Calculated properties

Task: estimate the rev-vdW-DF2 result for Ni(PF3)4 adsorbed on Al-terminated NiAl(100) (remark: some starts fell apart, so it may be short-lived).
Answer: Ni-P bond length of the adsorbed species 2.10 Å and F-P bond length of the adsorbed species 1.58 Å